HSE run on B4 ZnO, P incorporated on the O sublattice (P_O), charge 0, spin 1/2, about C1 symmetry, nucleus: O with 4 Zn at 1.96 to 1.99 Å, 3.29 Å from the atom with the most spin finished: principal component of A(¹⁷O) with the smallest absolute value = -6.83 MHz, ¹⁷O A-tensor eigenvalue of intermediate magnitude = -7.01 MHz, ¹⁷O A-tensor eigenvalue of largest magnitude = -22.4 MHz, core correction A1c to the ¹⁷O Fermi-contact hyperfine coupling = 4.20 MHz
r2SCAN with semicore states run on amorphous mixed oxide of indium, gallium and zinc in the atomic proportions 2:1:1, O atom (bonded to 3 In at 2.07 to 2.11 Å), defect-free, melt-quenched sample 3 (remark: such values missed their lab check; a learned potential made the glass) finished: ¹⁷O NMR quadrupolar coupling parameter C_Q = 3.79 MHz